Computed values

Cs3KAg2As2 (space group Pm)
functional: hybrid DFT (HSE06)
bulk modulus B_0: 17 GPa

Ba2IrRhBi2F2 (space group P-4m2)
functional: PET-MAD-S 1.6 (machine-learned potential)
bulk modulus B_0: 54 GPa

intermetallic Pt2ZnAl2 (space group P-3m1), at 8 gigapascals
functional: hybrid DFT (HSE06)
bulk modulus B_0: 194 GPa

ordered In0.25Al0.75P0.25Sb0.75 (space group Pmm2)
functional: MACE-MPA-0 (machine-learned potential)
bulk modulus B_0: 56 GPa

PdO2F2 (space group P-1)
functional: SevenNet-0+D3(BJ) (machine-learned potential)
bulk modulus B_0: 39 GPa

SrCaGeO4 (space group Cmcm)
functional: DFT (PBEsol)
bulk modulus B_0: 138 GPa

KYS2 (space group R-3m)
functional: DFT (PBEsol)
bulk modulus B_0: 47 GPa

ordered Ba0.75Ca0.25Se (space group P4/mmm)
functional: hybrid DFT (HSE06)
bulk modulus B_0: 40 GPa

half-Heusler MnPtSn (space group F-43m)
functional: DFT (PBEsol)
bulk modulus B_0: 122 GPa

intermetallic HgFeRh4Al2 (space group P4/mmm)
functional: MACE-MPA-0 (machine-learned potential)
bulk modulus B_0: 188 GPa

intermetallic TaMoW6 (space group Cmmm)
functional: DFT (PBEsol)
bulk modulus B_0: 305 GPa

RbTiBr3 (rubidium titanium bromide) (space group P6_3/mmc)
functional: PET-OMat-S (machine-learned potential)
bulk modulus B_0: 14 GPa